Simulation summary

* Au2GdSi2(100) slab (space group I4/mmm, No. 139), thickness t = 8.5 Å: BEEF-vdW work function 4.41 eV
* CaFe2SiP (space group I4mm), (100) surface, 7.7 Å film: MGGAC (remark: doubtful) work function 3.89 eV
* Ga2MnMg6(10-10) slab (space group P-62m, No. 189), thickness t = 20.8 Å: PBEsol (remark: not the ground state) work function 3.86 eV
* Pt2Fe(101) slab (space group I4/mmm, No. 139), thickness t = 13.2 Å: HSE06 work function 4.74 eV